According to r²SCAN, Pt3 Sr1 Tl2 (P6/mmm) has a lowest optical-branch frequency at the BZ center (negative for an imaginary mode) of -55.73 cm⁻¹.
According to HSEsol, Al1 Mo3 Nb2 (P2/m) has a volume per atom of 16 Å^3/atom.
At the r²SCAN level, AgAsF4 (P4/mmm) shows an electron band mass of 0.50 m_e.
According to PBEsol, CoSi (Pnma) (+1.2% biaxial strain in the (001) plane) has a DOS near E_F (about ±0.2 eV) of 0.668 states/eV per atom, an E(ε) − E(0) of 3.609 meV/atom and a mean biaxial stress (tension positive) of 4.033 GPa.